Computed values

crystal & space group & system & theory & remark & result \\
\hline
Mn₃Fe₂Si₃ & P6₃/mcm & Ni_Mn center, site fraction 1/12 & hybrid DFT (HSE06) & - & electronic density of states near the Fermi level (within about 0.4 eV) 0.262 states/eV per atom; spin polarization near E_F -26.23 %; total spin moment per cell 51.5 μB; largest local spin magnetic moment μ_spin 3.450 μB \\
CrB-type ZrSi & - & Al_Si center, site fraction 1/12 & r²SCAN-L & - & electronic density of states near the Fermi level (within about 0.4 eV) 0.331 states/eV per atom \\
ZnC & P3̄m1 & - & HISS & - & electronic density of states near the Fermi level (within about 0.4 eV) 0.112 states/eV per atom \\
La₅Ga₂ & C2/c & - & mBEEF & - & electronic density of states near the Fermi level (within about 0.4 eV) 1.174 states/eV per atom \\
ZrNbSn₂Te₈ & Pm & - & DFT-LDA & - & electronic density of states near the Fermi level (within about 0.4 eV) 0.505 states/eV per atom \\
Ca₄Al₃Si & Pmm2 & Ga_Si center, site fraction 1/4 & r²SCAN+SOC & - & electronic density of states near the Fermi level (within about 0.4 eV) 0.542 states/eV per atom \\
AlSbSe₄ & C2/m & neutral V_Se center (next to 2 Al and 1 Sb), 36-atom supercell & HSEsol & - & electronic density of states near the Fermi level (within about 0.4 eV) 0.230 states/eV per atom \\
Au₇Sb₃ & C2/m & Bi_Sb center (10-fold site), 16.7% Bi doping & r²SCAN-L & - & electronic density of states near the Fermi level (within about 0.4 eV) 0.359 states/eV per atom \\
Mg₂La₂Sb₂N & I4/mmm & - & DFT (PBEsol) & - & electronic density of states near the Fermi level (within about 0.4 eV) 0.363 states/eV per atom \\
Nb₆RuIn & Pm3̄ & Ir_Ru center, site fraction 1/4 & hybrid DFT (HSE06) & - & electronic density of states near the Fermi level (within about 0.4 eV) 0.593 states/eV per atom \\
Zn₂AlTe₄ & P4̄2m & Sn_Al center, site fraction 1/4 & DFT (r2SCAN) & - & electronic density of states near the Fermi level (within about 0.4 eV) 0.522 states/eV per atom \\
TiNbNi₂Si₄ & P4mm & - & DFT (PBEsol) & - & electronic density of states near the Fermi level (within about 0.4 eV) 0.642 states/eV per atom \\
Co2Ni2GeSi3 & Pm & Pt substituting for Co (10-fold site), 1 in 8 & BEEF-vdW & - & electronic density of states near the Fermi level (within about 0.4 eV) 0.337 states/eV per atom \\
NbNiSi & Pnma & - & DFT (PBEsol) & - & electronic density of states near the Fermi level (within about 0.4 eV) 0.614 states/eV per atom; G_Hill 104.9 GPa; E_Hill 272.1 GPa; Poisson's ratio (Voigt–Reuss–Hill average) 0.297; longitudinal sound speed in the polycrystalline material 6.951 km s⁻¹; transverse elastic wave velocity in the polycrystal 3.736 km s⁻¹ \\
LaRh₃Ga₂ & P6/mmm & neutral Cᵢ center, 36-atom supercell & hybrid DFT (HSE06) & - & electronic density of states near the Fermi level (within about 0.4 eV) 0.346 states/eV per atom \\
CsCl-type CoSi & Pm3̄m & Nb_Co center, 12.5% Nb doping & DFT-LDA & - & electronic density of states near the Fermi level (within about 0.4 eV) 0.779 states/eV per atom \\
SrMg₁₁Ni & C2/m & neutral V_Ni center, 52-atom supercell & DFT-LDA & - & electronic density of states near the Fermi level (within about 0.4 eV) 0.548 states/eV per atom \\
ordered BaGa₀.₅Al₀.₅ & R3m & neutral V_Ga center, 28-atom supercell & DFT (r2SCAN) & - & electronic density of states near the Fermi level (within about 0.4 eV) 0.848 states/eV per atom \\
HfVCo₂Si₂ & Pmn2₁ & - & DFT (PBEsol) & - & electronic density of states near the Fermi level (within about 0.4 eV) 0.793 states/eV per atom; ΔE_mix vs. Pnma HfCoSi and Pnma VCoSi 30.98 meV/atom \\
La2Au3AgAl4 & P-4m2 & - & HSEsol & - & electronic density of states near the Fermi level (within about 0.4 eV) 0.438 states/eV per atom \\
SiSn & I-4m2 & - & hybrid DFT (HSE06) & - & electronic density of states near the Fermi level (within about 0.4 eV) 0.034 states/eV per atom \\
TiCu₃S₄ & I4̄2m & neutral V_Cu center (site 1 of 2), 32-atom supercell & DFT (PBEsol) & - & electronic density of states near the Fermi level (within about 0.4 eV) 0.714 states/eV per atom \\
AgCuAl₃ & I4mm & neutral V_Ag center, 45-atom supercell & SG4 & doubtful & electronic density of states near the Fermi level (within about 0.4 eV) 0.346 states/eV per atom \\
hexagonal HfB₂ & - & Al_Hf center, 25% Al doping & HSE03 & - & electronic density of states near the Fermi level (within about 0.4 eV) 0.101 states/eV per atom \\